DFT results

Task: estimate the HSE06 hybrid DFT result for a neutral Ba vacancy defect ($\mathrm{v_{Ba}}$) (next to 2 Ba, 6 Ca and 4 Sr) in Ca$_{8}$Sr$_{3}$Ba$_{3}$ (space group P$\bar{1}$) (28-atom supercell).
Answer: D(E) averaged from about 0.4 eV below to about 0.4 eV above E$_{F}$ 1.070 states/eV per atom

Q: What does GGA-PBEsol give for a Zr dopant on a Pt site ($\mathrm{Zr_{Pt}}$) in MnP-type PtSi (25% Zr-doped)?
A: The D(E) averaged from about 0.4 eV below to about 0.4 eV above E$_{F}$ is 0.474 states/eV per atom.

Task: estimate the GGA-PBEsol result for a neutral vanadium vacancy defect ($\mathrm{Va_{V}}$) (site 1 of 2) in WV$_{2}$ (space group P6$_{3}$/mmc) (36-atom supercell).
Answer: D(E) averaged from about 0.4 eV below to about 0.4 eV above E$_{F}$ 0.799 states/eV per atom

Task: estimate the r2SCAN meta-GGA result for a neutral Au vacancy defect ($\mathrm{v_{Au}}$) in AgAuZr$_{6}$ (space group I4/mmm) (32-atom supercell).
Answer: D(E) averaged from about 0.4 eV below to about 0.4 eV above E$_{F}$ 0.833 states/eV per atom

Q: What does HSE06 hybrid DFT give for orthorhombic Cs2TaBrCl3I2 (space group Fmm2) (remark: doubtful: a missing or small moment may come from starting with too little spin, or none)?
A: The D(E) averaged from about 0.4 eV below to about 0.4 eV above E$_{F}$ is 0.349 states/eV per atom.

Task: estimate the HSE06 hybrid DFT result for a Ni dopant on an Ir site ($\mathrm{Ni_{Ir}}$) in IrMoV$_{2}$ (space group Fm$\bar{3}$m) (1 of 8 replaced).
Answer: D(E) averaged from about 0.4 eV below to about 0.4 eV above E$_{F}$ 0.490 states/eV per atom, spin polarisation in the vicinity of the Fermi level 71.73 %, net spin magnetic moment per cell 10.27 μB and largest on-site spin moment 1.238 μB

Q: What does r2SCAN meta-GGA give for an Au dopant on a Ni site ($\mathrm{Au_{Ni}}$) (site 1 of 2) in Ni$_{6}$RhCr (space group P$\bar{6}$m2) (1 of 18 replaced)?
A: The D(E) averaged from about 0.4 eV below to about 0.4 eV above E$_{F}$ is 1.188 states/eV per atom, the spin polarisation in the vicinity of the Fermi level is -19.71 %, the net spin magnetic moment per cell is 23.41 μB and the largest on-site spin moment is 2.999 μB.

Task: estimate the GGA-PBEsol result for a neutral Sc-on-Pd antisite in ScTiPd2 (space group P4/mmm) (32-atom cell).
Answer: D(E) averaged from about 0.4 eV below to about 0.4 eV above E$_{F}$ 1.157 states/eV per atom

Q: What does r2SCAN meta-GGA give for HfTiZr6Pd4 (space group I4mm)?
A: The D(E) averaged from about 0.4 eV below to about 0.4 eV above E$_{F}$ is 0.699 states/eV per atom and the alloy formation enthalpy from the P4mm parent compounds HfZr$_{3}$Pd$_{2}$ and TiZr$_{3}$Pd$_{2}$ is 4.100 meV/atom.

Q: What does HISS give for a neutral Ag vacancy defect ($\mathrm{v_{Ag}}$) (next to 6 Ag and 6 Al) in Al$_{3}$Ag$_{4}$ (space group Immm) (35-atom supercell)?
A: The D(E) averaged from about 0.4 eV below to about 0.4 eV above E$_{F}$ is 0.237 states/eV per atom.

Q: What does r2SCAN meta-GGA give for In substituting for Si in Y2Pt4Ga3Si (space group P-4m2) (1 in 4)?
A: The D(E) averaged from about 0.4 eV below to about 0.4 eV above E$_{F}$ is 0.434 states/eV per atom.

Q: What does DFT-LDA give for Sr2Au2Sb (space group C2/m)?
A: The D(E) averaged from about 0.4 eV below to about 0.4 eV above E$_{F}$ is 0.459 states/eV per atom.

Q: What does GGA-PBEsol give for Rh$_{5}$VTi$_{6}$ (space group Cmmm)?
A: The D(E) averaged from about 0.4 eV below to about 0.4 eV above E$_{F}$ is 0.904 states/eV per atom, the polycrystalline shear modulus in the Voigt-Reuss-Hill approximation is 62.00 GPa, the E$_{Hill}$ is 168.8 GPa, the Poisson's ratio ν$_{H}$ in the Hill approximation is 0.361, the polycrystalline longitudinal sound velocity is 5.880 km s⁻¹ and the v$_{t}$ (polycrystal) is 2.744 km s⁻¹.

Q: What does GGA-PBEsol give for a Cl dopant on an O site ($\mathrm{Cl_{O}}$) in TiLaO$_{3}$ (space group R$\bar{3}$c) (1 of 18 replaced)?
A: The D(E) averaged from about 0.4 eV below to about 0.4 eV above E$_{F}$ is 0.528 states/eV per atom.

Task: estimate the GGA-PBEsol result for O substituting for C (site 1 of 2) in Hf8C4N (space group R-3m) (1 in 8).
Answer: D(E) averaged from about 0.4 eV below to about 0.4 eV above E$_{F}$ 0.352 states/eV per atom

Task: estimate the r²SCAN+rVV10 result for a neutral Ni-on-Ga antisite in Sc2NiGa (space group P4/mmm) (32-atom cell).
Answer: D(E) averaged from about 0.4 eV below to about 0.4 eV above E$_{F}$ 0.593 states/eV per atom

Q: What does r2SCAN meta-GGA give for Rh$_{4}$Ti$_{3}$HfSi$_{4}$ (space group Pm)?
A: The D(E) averaged from about 0.4 eV below to about 0.4 eV above E$_{F}$ is 0.666 states/eV per atom, the polycrystalline shear modulus in the Voigt-Reuss-Hill approximation is 101.0 GPa, the E$_{Hill}$ is 259.6 GPa, the alloy formation enthalpy from the Pnma parent compounds TiRhSi and HfRhSi is 3.655 meV/atom, the Poisson's ratio ν$_{H}$ in the Hill approximation is 0.285 and the polycrystalline longitudinal sound velocity is 6.490 km s⁻¹.

Task: estimate the HSE06 hybrid DFT result for Ga$_{2}$V$_{2}$Nb (space group P4/mbm).
Answer: D(E) averaged from about 0.4 eV below to about 0.4 eV above E$_{F}$ 0.402 states/eV per atom

Q: What does GGA-PBEsol give for Rh$_{2}$Ru (space group I4/mmm)?
A: The D(E) averaged from about 0.4 eV below to about 0.4 eV above E$_{F}$ is 1.027 states/eV per atom.

Task: estimate the HSE06 hybrid DFT result for a neutral W-on-Ru antisite defect ($\mathrm{W_{Ru}}$) (site 2 of 2) in Ru$_{6}$WV (space group P$\bar{6}$m2) (24-atom supercell).
Answer: D(E) averaged from about 0.4 eV below to about 0.4 eV above E$_{F}$ 0.755 states/eV per atom

Q: What does HSE06 hybrid DFT give for a Pd dopant on a Pt site ($\mathrm{Pd_{Pt}}$) (site 1 of 2) in D0c AlPt$_{3}$ (1 of 24 replaced)?
A: The D(E) averaged from about 0.4 eV below to about 0.4 eV above E$_{F}$ is 0.398 states/eV per atom.

Q: What does HLE17 give for C54 TiSi2 (space group Fddd)?
A: The D(E) averaged from about 0.4 eV below to about 0.4 eV above E$_{F}$ is 0.403 states/eV per atom.

Task: estimate the HSE06 hybrid DFT result for Ba2Ru7O18 (space group P-1).
Answer: D(E) averaged from about 0.4 eV below to about 0.4 eV above E$_{F}$ 0.363 states/eV per atom

Q: What does GGA-PBEsol give for a neutral Cu vacancy defect ($\mathrm{v_{Cu}}$) in Cu$_{2}$Ag$_{3}$ (space group R$\bar{3}$m) (35-atom supercell)?
A: The D(E) averaged from about 0.4 eV below to about 0.4 eV above E$_{F}$ is 0.287 states/eV per atom.

Q: What does GGA-PBEsol give for a neutral W vacancy defect ($\mathrm{v_{W}}$) (site 2 of 2) in W$_{2}$TaTi$_{2}$N$_{5}$ (space group P3m1) (40-atom supercell)?
A: The D(E) averaged from about 0.4 eV below to about 0.4 eV above E$_{F}$ is 0.430 states/eV per atom.

Q: What does r2SCAN meta-GGA give for a neutral Ir-on-Sc antisite defect ($\mathrm{Ir_{Sc}}$) in Ir$_{9}$HfSc$_{2}$ (space group P4/mmm) (24-atom supercell)?
A: The D(E) averaged from about 0.4 eV below to about 0.4 eV above E$_{F}$ is 0.715 states/eV per atom.

Q: What does vdW-DF3-opt2 give for Al$_{4}$ZnNi$_{2}$Ti (space group I4/mmm)?
A: The D(E) averaged from about 0.4 eV below to about 0.4 eV above E$_{F}$ is 0.427 states/eV per atom.

Q: What does rev-vdW-DF2 give for the neutral Sn self-interstitial ($\mathrm{Sn_{i}}$) in Sn$_{2}$GaTi$_{6}$ (space group P31m) (27-atom supercell)?
A: The D(E) averaged from about 0.4 eV below to about 0.4 eV above E$_{F}$ is 0.965 states/eV per atom.

Q: What does BLYP give for the neutral Ti self-interstitial ($\mathrm{Ti_{i}}$) in VTi$_{9}$Si$_{6}$ (space group P312) (32-atom supercell)?
A: The D(E) averaged from about 0.4 eV below to about 0.4 eV above E$_{F}$ is 0.738 states/eV per atom.

Task: estimate the optB88-vdW result for a Sb dopant on a Pb site ($\mathrm{Sb_{Pb}}$) (9-fold site) in Pb$_{3}$Sr$_{5}$F (space group Fmmm) (1 of 12 replaced).
Answer: D(E) averaged from about 0.4 eV below to about 0.4 eV above E$_{F}$ 0.533 states/eV per atom

Q: What does r²SCAN+rVV10 give for HfTe$_{3}$ (space group P2$_{1}$/m)?
A: The D(E) averaged from about 0.4 eV below to about 0.4 eV above E$_{F}$ is 0.296 states/eV per atom.

Task: estimate the r2SCAN meta-GGA result for CsYbCoS3 (space group Cmcm) (remark: doubtful: it relaxed to a cell whose proportions differ from the given one's by over 8%).
Answer: D(E) averaged from about 0.4 eV below to about 0.4 eV above E$_{F}$ 0.785 states/eV per atom, spin polarisation in the vicinity of the Fermi level -67.25 % and largest on-site spin moment 2.410 μB